Calculated properties

Calculations on the (001) surface of Hf4TiC2N3 (Immm) (7.9 Å film) with HSE yield a density of states N(E) averaged over approximately EF ± 0.2 eV of 0.267 states/eV per atom.
Calculations on the (100) surface plane of tetragonal Cu8Ir (I4/mmm) (7.6 Å thin film) with optB86b-vdW (remark: doubtful: it includes the strain energy of another functional's geometry) yield a surface energy σ of 1.91 J/m².
With HLE16, we obtain for cubic CrH6Sc2 (Fm-3m) a conduction-band effective mass of 0.71 mₑ.
With SOGGA11, we obtain for tin substituting for phosphorus (Sn_P) (site 2 of 2) in monoclinic Al3AsP2 (P21) (1-in-16 replacement) (remark: doubtful: it includes the strain energy of another functional's geometry) a ΔE_sub of 2.69 eV.
Calculations on Li substituting for Rh in L12 TaRh3 (Pm-3m) (1 in 24) with r²SCAN yield a cell length a of 3.861 angstrom, an average of the 12 shortest interatomic distances from the doping site of 2.727 angstrom and a relative change in volume per atom of -0.217 %.
Calculations on monoclinic Ga2SeTe2 (Cc) with GGA-PBEsol yield an orientationally averaged effective hole mass (harmonic average) of 0.338 mₑ and an energy relative to the composition-weighted average of Ga2Se3 and Ga2Te3 in their Cc forms of 5.112 meV atom⁻¹.
With TM, we obtain for the (110) surface of Cs3H2F (I4/mmm) (12.2 Å film) (remark: doubtful: it includes the strain energy of another functional's geometry) a surface energy σ of 0.14 J/m².
With TM, we obtain for a 2D sheet of trigonal CeH2O6P2 (P-3m1) (1 monolayer) (remark: doubtful: it includes the strain energy of another functional's geometry) a ΔHf of -2.11 eV per atom.
Calculations on a neutral argon interstitial defect (Ar_i) in rhombohedral Ba3FeO4 (R-3c) (32-atom supercell, elemental reference states) with HSE yield an E_form of 3.67 eV.
With r2SCAN+rVV10, we obtain for InSiTe3 (P-31m) an elastic constant C44 of 8.27 GPa and a ν (Hill average) of 0.255.
Calculations on a neutral Co-on-Se antisite in Co3C2Se2O10 (C2/m) (34-atom cell) with GGA-PBEsol (remark: doubtful: the moment doesn't fit the electron count, so bands are partly filled on this k-mesh) yield a total spin moment per cell of 17.12 Bohr magnetons and a highest spin magnetic moment among all atomic sites of 2.504 Bohr magnetons.
Calculations on bismuth substituting for selenium (Bi_Se) in tetragonal F2Mn2OSe2Sr2 (I4/mmm) (1-in-8 replacement) with r²SCAN yield a cell length a of 4.137 angstrom, a lattice constant c of 19.23 angstrom, an average of the 4 shortest interatomic distances from the doping site of 2.863 angstrom and a relative change in volume per atom of 1.728 %.
Calculations on K substituting for Rb in alpha-RbN3 (I4/mcm) (1 in 8) with HSE yield a ΔE_sub of 0.01 eV.
Calculations on the (100) surface plane of monoclinic Al2Co2Ni3 (C2/m) (11.2 Å thin film) with HSE yield a density of states N(E) averaged over approximately EF ± 0.2 eV of 0.222 states/eV per atom and a spin polarisation near the Fermi level of -13.43 %.
Calculations on the (11-20) surface plane of rhombohedral AgAu2Zn (R-3m) (13.1 Å thin film) with HSE yield a density of states N(E) averaged over approximately EF ± 0.2 eV of 0.231 states/eV per atom.
With HSE, we obtain for the (100) surface plane of orthorhombic As5B4Ga (Imm2) (6.9 Å thin film) a computed lowest direct band-gap energy E_dir of 1.170 eV.
Calculations on a neutral tellurium-on-bromine antisite (Te_Br) in tetragonal BrTe2Tl5 (I4/mcm) (32-atom supercell, elemental reference states) with vdW-DF-cx (remark: doubtful: it includes the strain energy of another functional's geometry) yield an E_form of 1.76 eV.
With r2SCAN+rVV10, we obtain for a 2D sheet of trigonal BeCl6SbTl (P3) (1 monolayer) (remark: doubtful) an ionization energy of 5.03 eV.
Calculations on a (001)-oriented film of Cu3Ni (thickness ≈ 13 Å, indexed as {10-10} in the underlying hexagonal cell, Fe substituted for the outermost Cu) with HSEsol yield a net spin moment of 0.63 Bohr magnetons per atom.
With GGA-PBEsol, we obtain for a neutral Ba vacancy (next to 2 Br, 2 Sb and 2 Se) in Ba4SbSe2Br (I4/mmm) (32-atom cell) (remark: doubtful: the moment doesn't fit the electron count, so bands are partly filled on this k-mesh) a computed largest Eg near the Fermi energy of 0.506 eV and a computed energy gap between occupied and unoccupied states of 0.000 eV.
With HSE, we obtain for monoclinic Ag3Cd2CuS4Si2Te4 (C2) a computed energy band gap of 0.99 eV.
With GGA-PBEsol, we obtain for monoclinic Co2La4Sn5 (C2/m) a cell volume per atom of 25.0 Å^3/atom.
With GGA-PBEsol, we obtain for bismuth substituting for tin (Bi_Sn) (site 1 of 2) in monoclinic AsS2Sn6Te3 (C2/m) (1-in-18 replacement) a cell length a of 7.357 angstrom, a length of lattice vector b of 12.73 angstrom, a lattice constant c of 7.387 angstrom, an average of the 6 shortest interatomic distances from the doping site of 3.023 angstrom and a relative change in volume per atom of 0.781 %.
Calculations on the (110) surface plane of tetragonal AgAuZr4 (P4/mmm) (6.9 Å thin film) with HSE yield a computed energy band gap of 0.00 eV.